With transition-state theory on optB88-vdW//r2SCAN+rVV10, we obtain for acetylacetone (enol) adsorbed on a-Si₃N₄ slab terminated by NH₂ (4.3 nm⁻²) and NH (4.3 nm⁻²) (1.16 nm² cell) (remark: not checked against measurements; one patch of a glass that a learned potential made; the slab has a lower form) an Arrhenius parameter Ea of molecular desorption at 250 °C of 0.73 eV, a log10 of the molecular desorption rate constant in s⁻¹ at 150 °C of 8.6, a log10 of the molecular desorption rate constant in s⁻¹ at 250 °C of 10.3, a log10 of the molecular desorption rate constant in s⁻¹ at 350 °C of 11.4 and a log10 of the molecular desorption rate constant in s⁻¹ at 450 °C of 12.2.
With transition-state theory on rev-vdW-DF2//r2SCAN+rVV10, we obtain for HfCl4 adsorbed on a full inhibitor layer of trimethylamine (bound by NMe3 → C3H8N* + ½ H2; 3.2 per nm²), less one molecule per cell, on clean Ru(0001) (1.57 nm² cell) (remark: not checked against measurements; with estimated vibrations) an Arrhenius parameter Ea of molecular desorption at 250 °C of 1.91 eV, a log10 of the molecular desorption rate constant in s⁻¹ at 150 °C of -5.2, a log10 of the molecular desorption rate constant in s⁻¹ at 250 °C of -0.8 and a log10 of the molecular desorption rate constant in s⁻¹ at 350 °C of 2.1.
Calculations on (dimethylamino)trimethylsilane adsorbed on aminated monoclinic HfO2(001), with 3.8 bridging NH2 and 3.8 bridging OH per nm² (1.06 nm² cell) with transition-state theory on ωB97M-V//r2SCAN+rVV10 (remark: not checked against measurements; the slab has a lower form) yield an Arrhenius parameter Ea of molecular desorption at 250 °C of 0.67 eV, a log10 of the molecular desorption rate constant in s⁻¹ at 150 °C of 9.5, a log10 of the molecular desorption rate constant in s⁻¹ at 250 °C of 11.0, a log10 of the molecular desorption rate constant in s⁻¹ at 350 °C of 12.0 and a log10 of the molecular desorption rate constant in s⁻¹ at 450 °C of 12.7.
With transition-state theory on optB88-vdW//r2SCAN+rVV10, we obtain for MoO2Cl2 adsorbed on a full inhibitor layer of 1,3-diisopropylimidazol-2-ylidene (bound by IiPr → IiPr*; 0.9 per nm²) on amorphous Al2O3 with 7.2 OH per nm² (1.11 nm² cell) (remark: not checked against measurements; one patch of a glass that a learned potential made; the slab has a lower form; with estimated vibrations) an Arrhenius parameter Ea of molecular desorption at 400 °C of 1.81 eV, a log10 of the molecular desorption rate constant in s⁻¹ at 250 °C of 0.0, a log10 of the molecular desorption rate constant in s⁻¹ at 400 °C of 3.9 and a log10 of the molecular desorption rate constant in s⁻¹ at 550 °C of 6.4.